| Crystal | Space group | Theory | Result |
|---|---|---|---|
| monoclinic C13H12BrN3O4 | Cc, no. 9 | r²SCAN+rVV10 shifted to the HSE06 gap | refractive index at 589 nm (nearly perpendicular to the ab plane) 1.66; refractive index at 589 nm (along b) 1.84; refractive index at 589 nm (at 5° from a) 2.01 |
| triclinic As2 Cu1 Fe2 H2 O10 | P-1, no. 2 | r²SCAN+U shifted to the HSE06 gap | refractive index at 589 nm (at 32° from a) 1.85; refractive index at 589 nm (at 38° from c) 1.91; refractive index at 589 nm (at 46° from b) 1.92 |
| monoclinic GdInBr6 (gadolinium indium bromide) | C2, no. 5 | r²SCAN+rVV10 shifted to the HSE06 gap | refractive index at 589 nm (nearly perpendicular to the ab plane) 1.98; refractive index at 589 nm (at 4° from a) 2.02; refractive index at 589 nm (along b) 2.02 |
| triclinic Cu5 Li2 O14 Si4 | P-1, no. 2 | r²SCAN shifted to the HSE06 gap | refractive index at 589 nm (at 31° from b) 1.70; refractive index at 589 nm (at 61° from b) 1.85; refractive index at 589 nm (at 44° from a) 1.87 |
| CaPa2MoO8 | Cmmm | r²SCAN shifted to the HSE06 gap | refractive index at 589 nm (along a) 2.39; refractive index at 589 nm (along b) 2.09; refractive index at 589 nm (along c) 2.31 |
| rhombohedral Li2ZrCl6 (lithium zirconium chloride) | R-3, no. 148 | r²SCAN+rVV10 shifted to the HSE06 gap | refractive index at 589 nm (across c) 1.90; refractive index at 589 nm (along c) 1.87 |
| orthorhombic Br2 Cl1 Pb1 Tl1 | Cmcm, no. 63 | r²SCAN+rVV10 shifted to the HSE06 gap | refractive index at 589 nm (along a) 2.37; refractive index at 589 nm (along b) 2.30; refractive index at 589 nm (along c) 2.23 |
| monoclinic FeMoO4 (iron molybdenum oxide) | C2, no. 5 | r²SCAN+U shifted to the HSE06 gap | refractive index at 589 nm (at 8° from b) 2.39; refractive index at 589 nm (at 12° from a) 2.51; refractive index at 589 nm (nearly perpendicular to the ab plane) 3.03 |